Q: What does PBEsol give for the chromium metal(110) surface (Im-3m, no. 229) (8.0 Å film) (remark: doubtful)?
A: The average nearest-neighbor distance is 2.385 Å, the separation of the film's two opposite outermost atomic planes is 5.860 Å and the min. internuclear distance is 2.385 Å.

Q: What does LDA give for a sheet of SiP?
A: The calculated widest DOS gap near the Fermi level E_F is 1.812 eV and the calculated energy gap between occupied and unoccupied states is 1.812 eV.